* La₂MgO₄ (Cmce, No. 64), hole carriers: r2SCAN + spin-orbit coupling Seebeck coefficient at 900 K (doping 1e+18 per cm³) 875 μV/K, Seebeck coefficient at 900 K (doping 1e+19 per cm³) 677 μV/K, Seebeck coefficient at 900 K (doping 1e+20 per cm³) 479 μV/K, Seebeck coefficient at 900 K (doping 1e+21 per cm³) 284 μV/K
* Y₄MgSe₇ (Cm, No. 8), hole carriers: r2SCAN + spin-orbit coupling (remark: The undoped crystal's own electrons and holes change the coefficient by 10 μV/K or more up to 10¹⁸ per cm³ at 900 K, and the second set's often at heavier doping and lower temperature too. Those values hang on the gap, and on giving electrons and holes the same relaxation time. r2SCAN usually makes a gap too narrow. HSE06 gives these bands a gap of 1.31 eV) Seebeck coefficient at 900 K (doping 1e+18 per cm³) 542 μV/K, Seebeck coefficient at 900 K (doping 1e+19 per cm³) 408 μV/K, Seebeck coefficient at 900 K (doping 1e+20 per cm³) 219 μV/K, Seebeck coefficient at 900 K (doping 1e+21 per cm³) 76 μV/K
* Cd₂ZnSe₂S (Cmc2₁, No. 36), conduction-band electrons: HSE06 + spin-orbit coupling Seebeck coefficient at 900 K (doping 1e+18 per cm³) -391 μV/K, Seebeck coefficient at 900 K (doping 1e+19 per cm³) -203 μV/K, Seebeck coefficient at 900 K (doping 1e+20 per cm³) -69 μV/K
* Li₄UO₅ (I4/m, No. 87), conduction-band electrons: r2SCAN + spin-orbit coupling (remark: The electrons are so heavy that they may hop rather than move in bands, which the calculation assumes) Seebeck coefficient at 900 K (doping 1e+18 per cm³) -855 μV/K, Seebeck coefficient at 900 K (doping 1e+19 per cm³) -662 μV/K, Seebeck coefficient at 900 K (doping 1e+20 per cm³) -464 μV/K, Seebeck coefficient at 900 K (doping 1e+21 per cm³) -262 μV/K
* SrErCuS3 (Cmcm), holes: r2SCAN + spin-orbit coupling Seebeck coefficient at 900 K (doping 1e+18 per cm³) 731 μV/K, Seebeck coefficient at 900 K (doping 1e+19 per cm³) 533 μV/K, Seebeck coefficient at 900 K (doping 1e+20 per cm³) 338 μV/K, Seebeck coefficient at 900 K (doping 1e+21 per cm³) 158 μV/K
* monoclinic dibarium magnesium disilicate, hole carriers: r2SCAN + spin-orbit coupling Seebeck coefficient at 900 K (doping 1e+18 per cm³) 822 μV/K, Seebeck coefficient at 900 K (doping 1e+19 per cm³) 624 μV/K, Seebeck coefficient at 900 K (doping 1e+20 per cm³) 426 μV/K, Seebeck coefficient at 900 K (doping 1e+21 per cm³) 230 μV/K
* Ba₃Y₂O₆ (I4/mmm, No. 139), conduction-band electrons: r2SCAN + spin-orbit coupling Seebeck coefficient at 900 K (doping 1e+18 per cm³) -652 μV/K, Seebeck coefficient at 900 K (doping 1e+19 per cm³) -454 μV/K, Seebeck coefficient at 900 K (doping 1e+20 per cm³) -256 μV/K, Seebeck coefficient at 900 K (doping 1e+21 per cm³) -75 μV/K
* ZrCuSiAs-type LaZnAsO (P4/nmm), holes: HSE06 + spin-orbit coupling Seebeck coefficient at 900 K (doping 1e+18 per cm³) 657 μV/K, Seebeck coefficient at 900 K (doping 1e+19 per cm³) 462 μV/K, Seebeck coefficient at 900 K (doping 1e+20 per cm³) 272 μV/K, Seebeck coefficient at 900 K (doping 1e+21 per cm³) 107 μV/K
* Y₃SbO₃ (C2/m, No. 12), hole carriers: r2SCAN + spin-orbit coupling (remark: The undoped crystal's own electrons and holes change the coefficient by 10 μV/K or more up to 10¹⁸ per cm³ at 600 K and up to 10¹⁹ at 900 K, and the second set's often at heavier doping and lower temperature too. Those values hang on the gap, and on giving electrons and holes the same relaxation time. r2SCAN usually makes a gap too narrow. HSE06 gives these bands a gap of 0.95 eV) Seebeck coefficient at 900 K (doping 1e+18 per cm³) 404 μV/K, Seebeck coefficient at 900 K (doping 1e+19 per cm³) 412 μV/K, Seebeck coefficient at 900 K (doping 1e+20 per cm³) 262 μV/K, Seebeck coefficient at 900 K (doping 1e+21 per cm³) 80 μV/K
* CaAu₂F₈ (I422, No. 97), hole carriers: HSE06 + spin-orbit coupling Seebeck coefficient at 900 K (doping 1e+18 per cm³) 874 μV/K, Seebeck coefficient at 900 K (doping 1e+19 per cm³) 675 μV/K, Seebeck coefficient at 900 K (doping 1e+20 per cm³) 477 μV/K, Seebeck coefficient at 900 K (doping 1e+21 per cm³) 278 μV/K
* Sr₂Ca₂P₂O (I4/mmm, No. 139), hole carriers: r2SCAN + spin-orbit coupling Seebeck coefficient at 900 K (doping 1e+18 per cm³) 717 μV/K, Seebeck coefficient at 900 K (doping 1e+19 per cm³) 519 μV/K, Seebeck coefficient at 900 K (doping 1e+20 per cm³) 322 μV/K, Seebeck coefficient at 900 K (doping 1e+21 per cm³) 139 μV/K
* Li₃As (trilithium arsenide) (P6₃/mmc, No. 194), hole carriers: r2SCAN + spin-orbit coupling (remark: The undoped crystal's own electrons and holes change the coefficient by 10 μV/K or more up to 10¹⁸ per cm³ at 900 K, and the second set's often at heavier doping and lower temperature too. Those values hang on the gap, and on giving electrons and holes the same relaxation time. r2SCAN usually makes a gap too narrow. HSE06 gives these bands a gap of 1.08 eV) Seebeck coefficient at 900 K (doping 1e+18 per cm³) 570 μV/K, Seebeck coefficient at 900 K (doping 1e+19 per cm³) 471 μV/K, Seebeck coefficient at 900 K (doping 1e+20 per cm³) 283 μV/K, Seebeck coefficient at 900 K (doping 1e+21 per cm³) 127 μV/K
* Cd2TeSe (I-42d), electrons: r2SCAN + spin-orbit coupling Seebeck coefficient at 900 K (doping 1e+18 per cm³) -343 μV/K, Seebeck coefficient at 900 K (doping 1e+19 per cm³) -166 μV/K
* MgS (R3m), holes: HSE06 + spin-orbit coupling Seebeck coefficient at 900 K (doping 1e+18 per cm³) 826 μV/K, Seebeck coefficient at 900 K (doping 1e+19 per cm³) 628 μV/K, Seebeck coefficient at 900 K (doping 1e+20 per cm³) 431 μV/K, Seebeck coefficient at 900 K (doping 1e+21 per cm³) 243 μV/K
* chalcopyrite MgSnAs2 (I-42d), electrons: HSE06 + spin-orbit coupling Seebeck coefficient at 900 K (doping 1e+18 per cm³) -360 μV/K, Seebeck coefficient at 900 K (doping 1e+19 per cm³) -183 μV/K, Seebeck coefficient at 900 K (doping 1e+20 per cm³) -116 μV/K
* La₆Ge₃S₁₄ (P3, No. 143), conduction-band electrons: r2SCAN + spin-orbit coupling Seebeck coefficient at 900 K (doping 1e+18 per cm³) -689 μV/K, Seebeck coefficient at 900 K (doping 1e+19 per cm³) -492 μV/K, Seebeck coefficient at 900 K (doping 1e+20 per cm³) -296 μV/K, Seebeck coefficient at 900 K (doping 1e+21 per cm³) -116 μV/K